First-principles data

[PBE] Bi2TlAlO6 (P4/mmm): mass density = 9.166 g/cc, mean NN distance = 2.099 Å, unit-cell edge length a = 4.057 Å, c lattice constant = 8.204 Å, mean Tl-site bond distance (CN = 6) = 2.120 Å